Simulation summary

crystal	symmetry	case	functional	share of the density of states projected onto magnetic ions at the poorer gap edge in dynamical mean-field theory (0 if there is no gap or a wide band sets it) [%]
cobalt zinc silicide Co2ZnSi	Fm-3m, No. 225	double counting: fixed, bands: pbesol, kelvin: 600	PBEsol+DMFT at 600 K with a fixed double counting	0.00
Y2Co2Al intermetallic	Immm, No. 71	-	r2SCAN+DMFT at 600 K with a fixed double counting	0.00